[HSE06] AuSnSb (R3), Pt substituting for Au (site 1 of 3), 1 in 12: substitution energy E_sub = -1.08 eV
[HSE06] As1 Ga3 In4 P6 (Imm2, #44), Sb_P (site 6 of 6), on 1 of 12 sublattice sites (remark: doubtful: it includes the strain energy of another functional's geometry): substitution energy E_sub = 0.67 eV